Calculated properties

Q: What does HSE06 with spin–orbit coupling give for the In0.8125Al0.1875As0.625P0.375/InP heterojunction, pseudomorphic on InP(001)?
A: The CBO (second layer relative to the first layer) is 0.034 eV, the VBO (first layer relative to the second layer) is 0.242 eV, the computed E_g(first layer) is 1.108 eV and the computed E_g(second layer) is 1.384 eV.

Task: estimate the r²SCAN with HSE06 band edges result for SrSi on top of 4H-SiC(000-1) (remark: this method failed its lab check).
Answer: barrier height Φ_Bn 2.75 eV and barrier height Φ_Bp 0.38 eV